Within r²SCAN+rVV10, the band of the rock of CH3 bonded to C (mixed with the C-C stretch of CH3 bonded to C; the highest in wavenumber of 4 such; 4 modes per cell) at the reacting site after the step Hf(NEtMe)4 → Hf(NEtMe)3* + NEtMe* on bare α-quartz SiO2(0001), closed by siloxane bridges (cell area 1.4 nm²) (remark: the product may have lower forms) is found to have a share of the named motion in the band of 42 %.
Within r²SCAN-D4//ωB97X-D3(BJ), the gas-phase dissociative ionization e⁻ + ReOF3 → ReOF2⁺ + F + 2 e⁻ (remark: not checked against measurements; a ground state's spin is unsure) is found to have a thermochemical threshold energy at 0 K of 13.78 eV.